Simulation summary

## (110)-oriented Hf₆C₅ surface in C2/m, 9.4 Å thick
r2SCAN results
remark: doubtful: it includes the strain energy of another functional's geometry
E_surf: 2.9 J/m²

## (100)-oriented Fe₂CoNi₃ surface in C2, 8.1 Å thick
PBE results
E_surf: 2.0 J/m²

## (0001)-oriented MnZn₃ surface in P6₃/mmc, 4.3 Å thick
PBE results
E_surf: 1.0 J/m²

## (11-20)-oriented WC-type VN surface, 8.2 Å thick
PET-OMAD-S (machine-learned potential) results
E_surf: 3.4 J/m²

## (001)-oriented Hf₂TiN₃ surface in Immm, 9.4 Å thick
CHGNet 0.3.0 (machine-learned potential) results
E_surf: 1.2 J/m²

## (010)-oriented Y₂Sc₃N₅ surface in Immm, 9.3 Å thick
optB88-vdW results
remark: doubtful: it includes the strain energy of another functional's geometry
E_surf: 1.3 J/m²

## (100)-oriented CaGa surface in Cmcm, 7.9 Å thick
PBEsol results
E_surf: 0.8 J/m²

## (010)-oriented Ga₅As₃Sb₂ surface in Cm, 6.3 Å thick
SCAN results
remark: doubtful: it includes the strain energy of another functional's geometry
E_surf: 0.7 J/m²

## (110)-oriented K₂MgMnF₆ surface in C2/m, 6.2 Å thick
LDA results
remark: doubtful: it includes the strain energy of another functional's geometry
E_surf: 0.6 J/m²

## (001)-oriented ReSTe surface in F-43m, 5.0 Å thick
PBE results
remark: doubtful: it includes the strain energy of another functional's geometry
E_surf: 0.5 J/m²

## (101)-oriented Zr₂Fe surface in I4/mcm, 4.2 Å thick
LDA results
remark: doubtful: it includes the strain energy of another functional's geometry
E_surf: 2.0 J/m²

## Pd2Au3 in C2/m, (100) surface, 8.1 Å film
PET-OMat-S (machine-learned potential) results
E_surf: 1.2 J/m²

## (111)-oriented L12 Pt₃Mn surface, 11.3 Å thick
WC results
remark: doubtful: it includes the strain energy of another functional's geometry
E_surf: 2.0 J/m²

## (110)-oriented rock-salt NbC surface, 9.4 Å thick
MEAM (force field) results
E_surf: 2.6 J/m²
experiment: NbC (Fm-3m): mean surface energy 2.35 J/m²

## (10-10)-oriented CdS surface in P6₃mc, 10.9 Å thick
PBE results
E_surf: 0.4 J/m²

## heazlewoodite (Ni₃S₂), (0001) surface, 14.0 Å thick
r²SCAN+rVV10 results
remark: doubtful: it includes the strain energy of another functional's geometry
E_surf: 1.7 J/m²

## (100)-oriented Ga₄AlAs₅ surface in I-4, 13.6 Å thick
PBE results
E_surf: 0.9 J/m²

## (001)-oriented gamma′-Cu₃Al surface, 9.0 Å thick
PET-OMat-S (machine-learned potential) results
E_surf: 1.4 J/m²

## (010)-oriented TaFeP surface in Pnma, 7.1 Å thick
MACE-MPA-0 (machine-learned potential) results
E_surf: 2.5 J/m²

## (010)-oriented La₂HgPbSi₂ surface in Imm2, 9.1 Å thick
LDA results
remark: doubtful: it includes the strain energy of another functional's geometry
E_surf: 0.8 J/m²

## (100)-oriented La₃Sc surface in Imm2, 9.0 Å thick
PBEsol results
E_surf: 0.9 J/m²

## (10-10)-oriented ScIn₂Al₃N₆ surface in P31m, 4.9 Å thick
PET-OMAD-S (machine-learned potential) results
E_surf: 1.7 J/m²

## (010)-oriented In₂GaAlSb₄ surface in Cm, 9.1 Å thick
PBE results
E_surf: 0.4 J/m²

## (010)-oriented Ti₂SiGe surface in C2/m, 5.4 Å thick
PW91 results
remark: doubtful: it includes the strain energy of another functional's geometry
E_surf: 1.5 J/m²